| crystal | symmetry | case | theory | result |
|---|---|---|---|---|
| Y4InN5 | R-3m | - | DFT (r2SCAN) | calculated minimum vertical gap between the valence and conduction bands 1.28 eV |
| Nb2O3 (niobium oxide) | R-3, rhombohedral | - | hybrid DFT (HSE06) | calculated minimum vertical gap between the valence and conduction bands 0.62 eV |
| Ag2Cu(SO4)F2 | Cm, monoclinic | start: HSE06 | spin-polarised G0W0@HSE06 | E(lowest unoccupied d) − E_CBM (G₀W₀/HSE06) 0.34 eV |
| BiCrGeO5 | Fmm2 | - | r2SCAN+U+rVV10 | volumetric mass density 6.35 g cm⁻³; ΔE vs. competing phases 329 meV/atom |